Crystal & Symmetry & Theory & Electron band mass [m_e] \\
\hline
Cs4Au6S5 & P31m & r2SCAN+rVV10 & 0.72 \\
MgFe2Br8 & C2/m & r2SCAN+U+rVV10 & 14.00 \\
sillenite Bi12TiO20 & - & r2SCAN meta-GGA & 0.72 \\
K2FePuO6 & Fm-3m & r2SCAN+U & 3.50 \\
Sr2MnGaS5 & P1 & r2SCAN meta-GGA & 2.50 \\
Li4PtSiO6 & C2 & r2SCAN meta-GGA & 5.60 \\
CrV2O5 & Cc & r2SCAN+U & 5.60 \\
BaSr2Mn2Si4O14 & C2 & r2SCAN+U & 6.50 \\
LiRaPO4 & P31c & r2SCAN meta-GGA & 0.49 \\
KEuFeH6 & F-43m & r2SCAN meta-GGA & 38.00 \\
C15H19ClO3 & P-1 & r2SCAN+rVV10 & 12.00 \\
Na2TiV2Se6 & P-1 & r2SCAN meta-GGA & 3.60 \\
ordered LaBr2.5Cl0.5 & Pm & r2SCAN+rVV10 & 38.00 \\
C13H13BrO4S & P-1 & r2SCAN+rVV10 & 5.60 \\
TlNi(BO3)2 & R-3 & r2SCAN+U & 1.60 \\
C15H8BrNS2 & P-1 & r2SCAN+rVV10 & 4.90 \\